We ran ωB97X-D3(BJ) on gaseous GeMe3(NHtBu)⁺ (doublet, cation of: (tert-butylamino)trimethylgermane) and found that its Hirshfeld charge on the Ge atom is 0.50 e, its Hirshfeld charge on each methyl ligand is 0.00 e, its Hirshfeld charge on the tert-butylamido ligand is 0.51 e, its Hirshfeld spin population on the Ge atom is 0.03, its Hirshfeld spin population on each methyl ligand is 0.03 and its Hirshfeld spin population on the tert-butylamido ligand is 0.93.

We ran ωB97X-D3(BJ) on gaseous GeBr2I2⁻ (doublet, anion of: dibromodiiodogermane) and found that its Hirshfeld charge on the Ge atom is 0.14 e, its Hirshfeld charge on each Br atom is -0.26 e, its Hirshfeld charge on each I atom is -0.31 e, its Hirshfeld spin population on the Ge atom is 0.23, its Hirshfeld spin population on each Br atom is 0.08 and its Hirshfeld spin population on each I atom is 0.30.

We ran ωB97X-D3(BJ) on gaseous GeCl3(OCH2CF3) (name: trichloro(2,2,2-trifluoroethoxy)germane) and found that its Hirshfeld charge on the Ge atom is 0.49 e, its Hirshfeld charge on each Cl atom is -0.10 e and its Hirshfeld charge on the 2,2,2-trifluoroethoxo ligand is -0.18 e.

We ran ωB97X-D3(BJ) on gaseous Ge(OMe)⁺ (singlet, cation of: methoxogermanium) and found that its Hirshfeld charge on the Ge atom is 0.91 e and its Hirshfeld charge on the methoxo ligand is 0.09 e.

When gaseous GeCp2⁻ (doublet, rearranged, anion of: bis(cyclopentadienyl)germanium) is calculated with ωB97X-D3(BJ), the Hirshfeld charge on the Ge atom is -0.06 e and the Hirshfeld spin population on the Ge atom is 0.77.

When gaseous GeMe3Cl⁺ (doublet, cation of: chlorotrimethylgermane) is calculated with ωB97X-D3(BJ), the Hirshfeld charge on the Ge atom is 0.54 e, the least positive Hirshfeld charge on one methyl ligand is 0.09 e, the most positive Hirshfeld charge on one methyl ligand is 0.31 e, the Hirshfeld charge on the Cl atom is -0.03 e, the Hirshfeld spin population on the Ge atom is 0.16 and the lowest Hirshfeld spin population on one methyl ligand is 0.05.

We ran ωB97X-D3(BJ) on gaseous GeMe2(vinyl)⁻ (singlet, anion of: dimethyl(vinyl)germanium) and found that its Hirshfeld charge on the Ge atom is -0.12 e, its Hirshfeld charge on each methyl ligand is -0.26 e and its Hirshfeld charge on the vinyl ligand is -0.35 e.

When gaseous GeHMe⁺ (doublet, cation of: hydrido(methyl)germanium) is calculated with ωB97X-D3(BJ), the Hirshfeld charge on the Ge atom is 0.79 e, the Hirshfeld charge on the lone H on the central Ge is 0.04 e, the Hirshfeld charge on the methyl ligand is 0.17 e, the Hirshfeld spin population on the Ge atom is 0.72, the Hirshfeld spin population on the lone H on the central Ge is 0.11 and the Hirshfeld spin population on the methyl ligand is 0.17.

We ran ωB97X-D3(BJ) on gaseous GeO2⁺ (doublet, cation of: germanium dioxide) and found that its Hirshfeld charge on the Ge atom is 1.14 e, its least positive Hirshfeld charge on one O atom is -0.18 e, its most positive Hirshfeld charge on one O atom is 0.04 e, its Hirshfeld spin population on the Ge atom is -0.01, its lowest Hirshfeld spin population on one O atom is 0.09 and its highest Hirshfeld spin population on one O atom is 0.91.

When gaseous GeH(vinyl)⁺ (doublet, rearranged, cation of: hydrido(vinyl)germanium) is calculated with ωB97X-D3(BJ), the Hirshfeld charge on the Ge atom is 0.68 e and the Hirshfeld spin population on the Ge atom is 0.61.

We ran ωB97X-D3(BJ) on gaseous GeOI (name: iodooxogermanium) and found that its Hirshfeld charge on the Ge atom is 0.41 e, its Hirshfeld charge on the O atom is -0.38 e, its Hirshfeld charge on the I atom is -0.04 e, its Hirshfeld spin population on the Ge atom is 0.36, its Hirshfeld spin population on the O atom is 0.34 and its Hirshfeld spin population on the I atom is 0.30.

We ran ωB97X-D3(BJ) on gaseous Ge(dmamp)⁻ (triplet, rearranged, anion of: (1-dimethylamino-2-methyl-2-propoxo)germanium) and found that its Hirshfeld charge on the Ge atom is -0.50 e and its Hirshfeld spin population on the Ge atom is 1.75.

We ran ωB97X-D3(BJ) on gaseous GeH2(NHMe2) (name: (dimethylamine)dihydridogermanium) and found that its Hirshfeld charge on the Ge atom is -0.05 e, its Hirshfeld charge on each lone H on the central Ge is -0.13 e and its Hirshfeld charge on the dimethylamine ligand is 0.31 e.

When gaseous GeMeBr2 (name: dibromo(methyl)germanium) is calculated with ωB97X-D3(BJ), the Hirshfeld charge on the Ge atom is 0.31 e, the Hirshfeld charge on the methyl ligand is -0.03 e, the Hirshfeld charge on each Br atom is -0.14 e, the Hirshfeld spin population on the Ge atom is 0.61, the Hirshfeld spin population on the methyl ligand is 0.14 and the Hirshfeld spin population on each Br atom is 0.13.

When gaseous Ge(SH) (name: (sulfanyl)germanium) is calculated with ωB97X-D3(BJ), the Hirshfeld charge on the Ge atom is 0.11 e, the Hirshfeld charge on the sulfanyl ligand is -0.11 e, the Hirshfeld spin population on the Ge atom is 0.89 and the Hirshfeld spin population on the sulfanyl ligand is 0.11.

When gaseous Ge(vinyl)4 (name: tetravinylgermane) is calculated with ωB97X-D3(BJ), the Hirshfeld charge on the Ge atom is 0.41 e and the Hirshfeld charge on each vinyl ligand is -0.10 e.

When gaseous GeMe2(SiH3)⁺ (singlet, cation of: dimethyl(silyl)germanium) is calculated with ωB97X-D3(BJ), the Hirshfeld charge on the Ge atom is 0.60 e, the Hirshfeld charge on each methyl ligand is 0.08 e and the Hirshfeld charge on the silyl ligand is 0.24 e.

When gaseous GeClBr⁻ (doublet, anion of: bromochlorogermylene) is calculated with ωB97X-D3(BJ), the Hirshfeld charge on the Ge atom is -0.21 e, the Hirshfeld charge on the Cl atom is -0.39 e, the Hirshfeld charge on the Br atom is -0.41 e, the Hirshfeld spin population on the Ge atom is 0.85, the Hirshfeld spin population on the Cl atom is 0.07 and the Hirshfeld spin population on the Br atom is 0.07.

When gaseous GeH2(OH)2⁺ (doublet, cation of: dihydroxygermane) is calculated with ωB97X-D3(BJ), the Hirshfeld charge on the Ge atom is 0.69 e, the Hirshfeld charge on each lone H on the central Ge is 0.03 e, the Hirshfeld charge on each hydroxo ligand is 0.12 e, the Hirshfeld spin population on the Ge atom is 0.00, the Hirshfeld spin population on each lone H on the central Ge is 0 and the Hirshfeld spin population on each hydroxo ligand is 0.50.

We ran ωB97X-D3(BJ) on gaseous GeMeI2⁻ (singlet, anion of: diiodo(methyl)germanium) and found that its Hirshfeld charge on the Ge atom is -0.02 e, its Hirshfeld charge on the methyl ligand is -0.24 e and its Hirshfeld charge on each I atom is -0.37 e.

When gaseous GeH2(C2H4) (name: (ethylene)dihydridogermanium) is calculated with ωB97X-D3(BJ), the Hirshfeld charge on the Ge atom is 0.07 e, the Hirshfeld charge on each lone H on the central Ge is -0.09 e and the Hirshfeld charge on the ethylene ligand is 0.11 e.

When gaseous GeF2Br⁺ (singlet, cation of: bromodifluorogermyl radical) is calculated with ωB97X-D3(BJ), the Hirshfeld charge on the Ge atom is 0.93 e, the Hirshfeld charge on each F atom is -0.10 e and the Hirshfeld charge on the Br atom is 0.27 e.

When gaseous Ge(OMe)3⁻ (singlet, anion of: trimethoxogermanium) is calculated with ωB97X-D3(BJ), the Hirshfeld charge on the Ge atom is 0.13 e, the least positive Hirshfeld charge on one methoxo ligand is -0.39 e and the most positive Hirshfeld charge on one methoxo ligand is -0.37 e.

When gaseous GeBr2⁻ (doublet, anion of: dibromogermylene) is calculated with ωB97X-D3(BJ), the Hirshfeld charge on the Ge atom is -0.21 e, the Hirshfeld charge on each Br atom is -0.40 e, the Hirshfeld spin population on the Ge atom is 0.85 and the Hirshfeld spin population on each Br atom is 0.08.

When gaseous GeCl4(PMe3)⁻ (doublet, anion of: tetrachloro(trimethylphosphine)germanium) is calculated with ωB97X-D3(BJ), the Hirshfeld charge on the Ge atom is 0.21 e, the least positive Hirshfeld charge on one Cl atom is -0.36 e, the most positive Hirshfeld charge on one Cl atom is -0.26 e, the Hirshfeld charge on the trimethylphosphine ligand is 0.11 e, the Hirshfeld spin population on the Ge atom is 0.36 and the lowest Hirshfeld spin population on one Cl atom is 0.03.

When gaseous GeBr2 (name: dibromogermylene) is calculated with ωB97X-D3(BJ), the Hirshfeld charge on the Ge atom is 0.33 e and the Hirshfeld charge on each Br atom is -0.17 e.

When gaseous GeH3(NMe2) (name: (dimethylamino)germane) is calculated with ωB97X-D3(BJ), the Hirshfeld charge on the Ge atom is 0.33 e, the least positive Hirshfeld charge on one lone H on the central Ge is -0.08 e, the most positive Hirshfeld charge on one lone H on the central Ge is -0.06 e and the Hirshfeld charge on the dimethylamido ligand is -0.13 e.

When gaseous Ge(OEt)4 (name: tetraethoxygermane) is calculated with ωB97X-D3(BJ), the Hirshfeld charge on the Ge atom is 0.63 e and the Hirshfeld charge on each ethoxo ligand is -0.16 e.

When gaseous GeMe3(NEt2) (name: (diethylamino)trimethylgermane) is calculated with ωB97X-D3(BJ), the Hirshfeld charge on the Ge atom is 0.43 e, the Hirshfeld charge on each methyl ligand is -0.09 e and the Hirshfeld charge on the diethylamido ligand is -0.15 e.

We ran ωB97X-D3(BJ) on gaseous GeCp(OH)⁻ (doublet, rearranged, anion of: (cyclopentadienyl)(hydroxo)germanium) and found that its Hirshfeld charge on the Ge atom is -0.14 e and its Hirshfeld spin population on the Ge atom is 0.81.

When gaseous GeMeF⁻ (doublet, anion of: fluoro(methyl)germanium) is calculated with ωB97X-D3(BJ), the Hirshfeld charge on the Ge atom is -0.31 e, the Hirshfeld charge on the methyl ligand is -0.31 e, the Hirshfeld charge on the F atom is -0.38 e, the Hirshfeld spin population on the Ge atom is 0.86, the Hirshfeld spin population on the methyl ligand is 0.09 and the Hirshfeld spin population on the F atom is 0.05.

When gaseous Ge(OH)3⁺ (singlet, cation of: trihydroxogermanium) is calculated with ωB97X-D3(BJ), the Hirshfeld charge on the Ge atom is 0.95 e and the Hirshfeld charge on each hydroxo ligand is 0.02 e.